Calculated properties

Compound	Symmetry	Functional	Result
monoclinic Hf4SrTe8	C2/m	r2SCAN+rVV10	electronic DOS at the Fermi energy 0.37 per eV per atom
monoclinic C18H16N2S4	P21/c	r2SCAN+rVV10	electron effective mass at 2° from the a axis 4.2 m_0; effective mass of electrons along the crystallographic b axis 7.0 m_0; electron m* at 2° relative to the a–b plane normal 8.6 m_0